Computed values

CuPt-ordered In2AsP (R3m) / r2SCAN+rVV10 (remark: without LO-TO splitting) / highest Γ-point phonon frequency 309 cm-1
cesium aluminum sulfate (P3̄m1) / r2SCAN (remark: has imaginary modes; without LO-TO splitting) / highest Γ-point phonon frequency 1305 cm-1
MnOF (C2/m) / r2SCAN+U (remark: without LO-TO splitting) / highest Γ-point phonon frequency 757 cm-1
zinc tantalate (P321) / r2SCAN (remark: without LO-TO splitting) / highest Γ-point phonon frequency 887 cm-1